bixbyite indium oxide (space group #206), nearest-neighbor V_In–V_O pair, charge 0, spin 1/2, on the In site with 6 O at a mean 2.19 Å, about C1 symmetry, nucleus: In with 6 O at 2.09 to 2.22 Å, 2.17 Å from the atom with the most spin; PBEsol on HSE06 geometries (remark: this charge is never the stable one; the isotropic part lacks core polarization); isotropic ¹¹⁵In hyperfine coupling a: -115 MHz; axial ¹¹⁵In hyperfine coupling b (A∥ = a + 2b): -2.44 MHz
InGaZnO4 (IGZO) (space group #10), Cr_Ga, Ga and Zn ordered in rows, charge 0, spin 3/2, about Cs symmetry, nucleus: In with 6 O at 2.15 to 2.21 Å, 3.63 Å from the atom with the most spin, mean of 2 alike; HSE (remark: the isotropic part lacks core polarization); isotropic ¹¹⁵In hyperfine coupling a: 14.9 MHz; axial ¹¹⁵In hyperfine coupling b (A∥ = a + 2b): 0.83 MHz